Compound, Space group, Method, Elongation of the equilibrium morphology, Flatness of the minimum-surface-energy crystal shape, Wulff area fraction of the main facet family [%], Area-averaged γ of the equilibrium crystal shape (ECS) [J/m2], E_form (5 nm NP) [eV/atom], Sphericity of the Wulff shape
As5 Ba2 In5, "Pnma, #62", r²SCAN+rVV10, 1.12, 1.02, 39, 0.651, -0.586, 0.92
Ba3 In4 O9, "R32, #155", r2SCAN, 1.16, 1, 57, 0.90, -2.123, 0.919